Simulation summary

one Co atom on free-standing monolayer 1T-HfS2 with one S vacancy in the upper face, where it lands from above, in a periodic sheet of 47 atoms by HSE06+rVV10 on r2SCAN+rVV10 geometries (remark: the spin state depends on the k-mesh) → E_HOMO vs. vacuum level on the side with the atom -5.00 eV, LUMO level, with the atom-side vacuum level as zero -4.71 eV
single Cu adatom on free-standing monolayer h-BN with one B monovacancy under 2% biaxial tensile strain, where it lands, in a periodic sheet of 71 atoms by HSE06+rVV10 on r2SCAN+rVV10 geometries → E_HOMO vs. vacuum level on the side with the atom -6.46 eV, LUMO level, with the atom-side vacuum level as zero -4.07 eV
single Y atom on unsupported 1H-phase WS2 monolayer with one W atom removed, where it lands, in a periodic sheet of 80 atoms by HSE06+rVV10 on r2SCAN+rVV10 geometries → E_HOMO vs. vacuum level on the side with the atom -4.64 eV, LUMO level, with the atom-side vacuum level as zero -3.91 eV
lone zirconium atom on a free-standing one-layer 1H-MoS2 membrane with a small pore of two neighbouring missing S columns, where it lands, in a periodic sheet of 77 atoms by HSE06+rVV10 on r2SCAN+rVV10 geometries → E_HOMO vs. vacuum level on the side with the atom -5.76 eV, LUMO level, with the atom-side vacuum level as zero -4.51 eV
single Cs atom on suspended 1H-MoS2 monolayer with a 21.8° 5-7 tilt grain boundary having Mo-Mo bonds, where it lands, in a periodic sheet of 120 atoms by r2SCAN+rVV10 (remark: the cell has a second, opposite boundary) → E_HOMO vs. vacuum level on the side with the atom -4.81 eV, LUMO level, with the atom-side vacuum level as zero -4.60 eV
Co adatom on free-standing 1H-WSe2 monolayer with a WSe_3 vacancy cut from the upper face, one W removed with three of its Se neighbours, where it lands from above, in a periodic sheet of 77 atoms by r2SCAN+rVV10 → E_HOMO vs. vacuum level on the side with the atom -5.03 eV, LUMO level, with the atom-side vacuum level as zero -4.35 eV
individual Ta atom on a free-standing 1H-WS2 membrane with a hole of one W atom and the six S atoms bonded to it, where it lands, in a periodic sheet of 74 atoms by r2SCAN+rVV10 → E_HOMO vs. vacuum level on the side with the atom -5.73 eV, LUMO level, with the atom-side vacuum level as zero -5.27 eV
single Ru adatom on free-standing monolayer h-BN with one B monovacancy under 6% biaxial tensile strain, where it lands, in a periodic sheet of 71 atoms by r2SCAN+rVV10 → E_HOMO vs. vacuum level on the side with the atom -4.70 eV, LUMO level, with the atom-side vacuum level as zero -3.81 eV
single Ca atom adsorbed on unsupported monolayer h-BN with an O-substituted B vacancy (3 rim sites occupied by O), where it lands, in a periodic sheet of 71 atoms by r2SCAN+rVV10 → E_HOMO vs. vacuum level on the side with the atom -3.02 eV, LUMO level, with the atom-side vacuum level as zero -1.88 eV
isolated gallium atom on a free-standing hexagonal BN monolayer with a quadruple vacancy, formed by removing one N atom and the three atoms bonded to it, where it lands, in a periodic sheet of 68 atoms by HSE06+rVV10 on r2SCAN+rVV10 geometries → E_HOMO vs. vacuum level on the side with the atom -6.60 eV, LUMO level, with the atom-side vacuum level as zero -4.57 eV
one Ag atom on free-standing monolayer 1H-MoS2 with one S vacancy in the upper face, at 4% biaxial tension, where it lands from above, in a periodic sheet of 80 atoms by r2SCAN+rVV10 → E_HOMO vs. vacuum level on the side with the atom -5.40 eV, LUMO level, with the atom-side vacuum level as zero -5.06 eV
one Al atom on free-standing monolayer 1H-WSe2 with a vacancy of one W and all its six Se neighbours, where it lands, in a periodic sheet of 74 atoms by HSE06+rVV10 on r2SCAN+rVV10 geometries → E_HOMO vs. vacuum level on the side with the atom -5.51 eV, LUMO level, with the atom-side vacuum level as zero -5.06 eV